First-principles data

MgCs₄Cl₆ in R-3c / r2SCAN+rVV10 / enthalpy of formation: -2.3 eV atom⁻¹